First-principles data

Calculations on CoMn5Se12 (C2/m) with r2SCAN+rVV10 yield a DOS at EF of 0.28 per eV per atom.
Calculations on Hf3RhIrCuAl3 (P-6, No. 174) with DFT-r2SCAN yield a ΔEf of -0.79 eV per atom.
Calculations on La2Pt4ZnGa3 (P-4m2, No. 115) with DFT-r2SCAN yield a width of the photon-energy range with hyperbolic dispersion of 0.00 eV and an average imaginary part of the interband relative permittivity (800–2500 nm) of 39.
Calculations on Cu2CdGeSe3S (Cm, No. 8) with DFT-r2SCAN yield an average electron effective mass of 0.08 m_0.
With DFT-r2SCAN, we obtain for CaP6N12H4 (Cmce, No. 64) an occupation n_3p per P atom of 1.5, a mean energy of the filled phosphorus 3p states measured from the valence band edge of -6.79 eV, an occupation n_2p per N atom of 4.4, a mean energy of the filled nitrogen 2p states measured from the valence band edge of -3.62 eV, an occupation n_1s per H atom of 0.4 and a mean energy of the filled hydrogen 1s states measured from the valence band edge of -7.36 eV.
With r2SCAN+rVV10, we obtain for C10H13N5O4 (P21, No. 4) an energy above the convex hull of 220 meV/atom, a cohesive energy per atom of 4.76 eV per atom and a density of 1.63 g/cc.
Calculations on Mg3RhAg2In3 (P-62m, No. 189) with DFT-r2SCAN yield a ΔEf of -0.28 eV per atom.
Calculations on the 119Sn Mössbauer parameters of Sn5AsTe4 (I4/mmm, No. 139) with r2SCAN+rVV10 yield an average isomer shift relative to CaSnO3 or SnO2 of 3.25 mm/s.
With r2SCAN+U, we obtain for PrCu3Ru4O12 (Im-3) (remark: 4f levels left out) a total mag. moment w/o 4f contribution of 8 μB per formula unit, a magnetic polarization J with 4f moments omitted of 0.44 T and a degree of spin polarisation at the Fermi energy in per cent (4f moments omitted) of -100.
Calculations on C4H10Cl4NbS2 (P21) with r2SCAN+rVV10 shifted to the HSE06 gap yield a n(0) of 1.85, an electronic contribution to the dielectric constant of 3.41, an optical constant n at 589 nm of 1.81, a long-wavelength birefringence of 0.064, a Δn at 589 nm of 0.117 and a photon energy hν at the 1 per micron onset of direct absorption of 1.85 eV.
With r2SCAN+rVV10 shifted to the HSE06 gap, we obtain for BiSeI (P21/m, No. 11) a n(0) of 3.00, an electronic contribution to the dielectric constant of 8.99, an optical constant n at 589 nm of 3.53, a long-wavelength birefringence of 0.223, a Δn at 589 nm of 0.363 and a photon energy hν at the 1 per micron onset of direct absorption of 2.26 eV.
With DFT-r2SCAN, we obtain for Ba3Au2In4 (C2/m, No. 12) a stiffness coefficient c44 of 25.1 GPa, a stiffness coefficient c55 of 15.1 GPa, a stiffness coefficient c66 of 20.4 GPa, a stiffness coefficient c15 of -3.7 GPa, a stiffness coefficient c25 of -5.1 GPa and a stiffness coefficient c35 of -8.1 GPa.
Calculations on BaZnIn4 (Cmcm, No. 63) with DFT-r2SCAN yield a Zn–In nearest-neighbor distance of 2.80 angstrom, a nearest-neighbour spacing d(In–In) of 2.97 angstrom and a Ba–In nearest-neighbor distance of 3.45 angstrom.
Calculations on wollastonite (CaSiO3) (P-1, No. 2) with DFT-r2SCAN yield a B/G of 2.02, a speed of sound (longitudinal) of 7.65 km/s, a transverse acoustic velocity of 4.18 km/s, a mean sound speed of 4.66 km/s, a Debye temperature TD of 586 K and a glass limit of κ_lat of 1.6 W/m·K. When it is measured, the longitudinal speed of sound is 7.48 km/s (wollastonite), the transverse speed of sound is 4.26 km/s (wollastonite) and the Debye temperature is 594 K (wollastonite, from elastic constants).
With DFT-r2SCAN, we obtain for MnRhGa (P63/mmc, No. 194) a μ0M of 1.06 T and a spin polarization ratio at the Fermi level of 3 %.
Calculations on VRh4Ga3 (P4/mmm, No. 123) with DFT-r2SCAN yield a shear modulus of elasticity of 77.4 GPa, an E of 207 GPa, a Poisson's ratio (μ) of 0.34, a density of 10.2 g/cc, a bulk modulus −V(∂P/∂V) of 210 GPa and a universal elastic anisotropy index of 0.64.
Calculations on Ga8Ge (Fmmm, No. 69) with DFT-r2SCAN (remark: elastically unstable) yield a stiffness coefficient c44 of -6.9 GPa, a stiffness coefficient c55 of 23.1 GPa and a stiffness coefficient c66 of 5.5 GPa.
Calculations on TiNiSi-type LaPtSn (Pnma) with DFT-r2SCAN yield an average imaginary part of the interband relative permittivity (800–2500 nm) of 25.
With DFT-r2SCAN, we obtain for Na2UO2Se2 (C2/m, No. 12) a cell volume per atom of 20.9 Å^3/atom.
Calculations on LaCeAsO2 (I4mm, No. 107) with r2SCAN shifted to the HSE06 gap yield a refractive index at 589 nm (E ⊥ c) of 1.62 and a refractive index nc at 589 nm of 1.54.
With DFT-r2SCAN, we obtain for Sr2BiO4 (Pbam, No. 55) a visible light transmission (VLT) through a 10 nm film of 87 %, a width of the photon-energy range with hyperbolic dispersion of 0.47 eV and an average imaginary part of the interband relative permittivity (800–2500 nm) of 0.00.
With r2SCAN+rVV10, we obtain for CsAgCu2Cl4 (I222) a ΔEf of -1.04 eV per atom.
Calculations on C17H10Br2F2N6 (P21/m, No. 11) with r2SCAN+rVV10 yield an energy above the convex hull of 369 meV/atom, a cohesive energy per atom of 5.10 eV per atom and a density of 1.99 g/cc.
With r2SCAN+rVV10 shifted to the HSE06 gap, we obtain for CsGaI4 (I-4) a refractive index at 589 nm (E ⊥ c) of 2.07 and a refractive index nc at 589 nm of 2.04.